Calculated properties

Compound, Symmetry, Case, Functional, Remark, Result
Zr5Sb3S, P-31m, "neutral S vacancy, 54-atom cell", vdW-DF-C09, -, electronic density of states near the Fermi level (within about 0.4 eV) 0.559 states/eV per atom
Ag4 Cu1, -, "slab cut parallel to the (001) plane, film thickness ~9 Å, {111}-oriented with respect to the parent cubic axes, Au in place of the outermost Ag", PBEsol, -, electronic density of states near the Fermi level (within about 0.2 eV) 0.303 states/eV per atom
Ba3 In2 O4 S2, "I4/mmm, tetragonal", -, r²SCAN, -, V/N 20.1 Å³ per atom
Au2 Ge4 Y3, "C2/m, monoclinic", -, PET-OMat-S (machine-learned potential), -, E_form -0.75 eV/atom
TaW4Mo, P21/m, "neutral W vacancy (next to 3 Mo and 5 W), 24-atom cell", r²SCAN, -, electronic density of states near the Fermi level (within about 0.4 eV) 0.570 states/eV per atom
Al2 B3 In1 N6, "Cm, monoclinic", "neutral vacant Al site (VAl) (4-fold site), 36-atom supercell, elemental reference states", WC, doubtful: it includes the strain energy of another functional's geometry, formation energy 7.17 eV
Ag2 Pd3 Pt1(100) surface, "P2_1/m, monoclinic", thickness t = 7.9 Å, r2SCAN+SOC, doubtful: it includes the strain energy of another functional's geometry, surface energy 1.60 J m⁻²
Ni2AuSn4, R-3m, -, r2SCAN+rVV10, -, V/N 19.4 Å³ per atom
La1 Si1 Zn1(100) surface, "I-4m2, tetragonal", thickness t = 4.2 Å, r2SCAN+SOC, doubtful: it includes the strain energy of another functional's geometry, surface energy 1.20 J m⁻²
As1 Sb4 Te7, "P-3m1, trigonal", "Cl-on-Te substitution (ClTe) (site 4 of 4), with 14.3% chlorine", rev-vdW-DF2, -, electronic density of states near the Fermi level (within about 0.4 eV) 0.365 states/eV per atom
Cl4 I1 Rb5(110) surface, "C2/m, monoclinic", thickness t = 13.4 Å, r²SCAN, -, electron affinity 1.10 eV
Ba5 P3, "P6_3/mcm, hexagonal", -, PET-MAD-S 1.6 (machine-learned potential), -, maximum phonon frequency at Γ (simulation cell) 212.8 cm^-1